Calculated properties

We ran HSE06 hybrid DFT on Ca-doped m-Hf₀.₇₅Zr₀.₂₅O₂ (P21/c), 6.25 cat% Ca, with 3.12% compensating O vacancies (relaxed lattice parameters and positions (zero stress), one Hf₂₃Zr₇Ca₂O₆₂ SQS, no configurational averaging) (remark: not checked against measurements) and found that its shortest edge of the pseudocubic cell is 5.147 Å, its middle edge of the pseudocubic cell is 5.200 Å and its longest edge of the pseudocubic cell is 5.317 Å. We ran r2SCAN+rVV10 on the reaction O-AlMeCl* + H2O2 → O-AlCl(OOH)* + CH4 (co-reactant's ligand exchange; following O-H* + AlMe2Cl → O-AlMeCl* + CH4; the grafted Al is bonded to one O and one OH of the surface) on α-cristobalite SiO₂(101) slab with 4.9 single Si–OH groups per square nanometer of surface (1.63 nm² supercell) and found that its highest occupied level of the slab (before the step, relative to vacuum) is -7.32 eV, its lowest unoccupied level of the slab (before the step, relative to vacuum) is -1.82 eV, its highest occupied level of the slab (after the step, with any gaseous product gone, relative to vacuum) is -7.59 eV and its lowest unoccupied level of the slab (after the step, with any gaseous product gone, relative to vacuum) is -2.31 eV. When gaseous Re(OH)4 (name: tetrahydroxorhenium) is calculated with binary-encounter-Bethe (BEB) theory on G0W0 levels//ωB97X-D3(BJ) (remark: not checked against measurements), the peak total electron-impact ionization cross section is 14.0 Å² and the electron energy at the peak of the ionization cross section is 86 eV. We ran harmonic transition-state theory on r2SCAN+rVV10//rev-vdW-DF2 on the reaction CH3CH2I* → CH2CH2I* + H* on Ru(0001) precovered with 4.9 I per nm² (1.02 nm² cell) (remark: the same calculation in rev-vdW-DF2 missed its lab check on clean surfaces' barriers) and found that its log10 of the forward rate constant in s⁻¹ (200 °C) is 2.5, its log10 of the forward rate constant in s⁻¹ (300 °C) is 4.2, its log10 of the forward rate constant in s⁻¹ (400 °C) is 5.4 and its log10 of the reaction probability per collision from the gas (300 °C, if the layer doesn't block it) is -5.2. When Ce_Zr in zircon-type ZrSiO₄ is calculated with r2SCAN with HSE06 band edges (remark: less sure for a partly filled d or f shell; may be too deep; the host's gap may be too narrow; not checked against measurements), the transition level above valence band (0/-1) is 4.09 eV and the transition level below conduction band (0/-1) is 2.36 eV. We ran r2SCAN+rVV10 on polar orthorhombic (Pca21) HfO₂ with N on 3.12% of the anion sites and H on 3.12% of the anion sites (Hf₃₂O₆₀N₂H₂ supercell, cell shape and volume relaxed to zero stress) and found that its volume per cation site is 33.16 Å³ and its mean polar displacement of the anions from their fluorite sites is 0.279 Å. We ran RPBE ΔSCF on r2SCAN+rVV10 geometries on a Cl atom (in Cl3Hf; bonded to Hf, and to W of the surface) of reacted HfCl4 (split into Cl3Hf (on O and W) and Cl (on W)) on O-covered W(110) (0.50 ML, threefold sites, 2×1) (surface coverage 0.88 nm⁻²) (remark: its lab check passed, but had no case like this; other products may be lower) and found that its core-level Cl 2p3/2 binding energy (from the Fermi level, calibrated to one measured line) is 199.05 eV. We ran RPBE//rev-vdW-DF2 on Ni(PF3)4 adsorbed on Al/Ni-terminated NiAl(110) precovered with 1.8 CH3CH(CH2)CH3 per nm² (1.64 nm² cell) (remark: the same calculation in rev-vdW-DF2 missed its lab check on clean surfaces) and found that its adsorption energy (negative if bound) is 0.20 eV and its change in adsorption energy from the clean surface (positive if weaker) is 0.02 eV. When Be and Sn co-doped wurtzite AlN (12.5% and 12.5% of cation sites, respectively) (0 GPa, one Al₃₆Be₆Sn₆N₄₈ quasirandom supercell, spatially uniform +P to −P switching through P6_3/mmc) is calculated with DFT-LDA (remark: the same calculation in r2SCAN+rVV10 missed its lab check; real films switch at far lower fields), the intrinsic coercive field from the path's steepest slope (forward) is 25.5 MV/cm and the intrinsic coercive field from the path's steepest slope (backward) is 25.5 MV/cm. We ran HSE06 on r2SCAN geometries on an O atom (bonded to 3 Ga; 3.33 Å from the defect) at an O vacancy (charge +2; the missing O was bonded to 3 Ga; nearest metals Ga at 1.9 Å, Ga at 2.1 Å, Ga at 2.4 Å, Ga at 3.5 Å and Ga at 3.5 Å) in amorphous Ga2O3 (remark: such values missed their lab check; a learned potential made the glass) and found that its quadrupole coupling C_Q of ¹⁷O is 5.86 MHz. We ran harmonic transition-state theory on rev-vdW-DF2 on CH₂NH(a) → CH₂(a) + NH(a) at the Al-terminated Ni₂Al₃(101̄1) surface (remark: this method missed its lab check on barriers) and found that its log10 of the forward rate constant in s⁻¹ (200 °C) is -0.2, its log10 of the forward rate constant in s⁻¹ (300 °C) is 2.2, its log10 of the forward rate constant in s⁻¹ (400 °C) is 4.0, its log10 of the backward rate constant in s⁻¹ (300 °C, per site at unit coverages) is -5.9 and its log10 of the reaction probability per collision from the gas (300 °C) is 0.0. We ran transition-state theory on r2SCAN+rVV10 on one triplet O2 molecule in non-crystalline SiOₓ of composition x = 1.75 (Si₄₀O₇₀ cell) (at one cell's bottleneck, in a ring of 7 Si and 7 O atoms, centred 1.9 Å from the nearest atom of the undisturbed glass, closest contact O to O 2.48 Å) (remark: not checked against measurements; the glass is a bond-switching model; the search can miss sites where the gas takes an electron or reacts; may hold only below about 10^5 Pa; uncertain by an order of magnitude or more; a real film may be far more permeable) and found that its log10 of the permeability in mol/(m s Pa) (that cell's, dilute gas, 25 °C) is -30.4.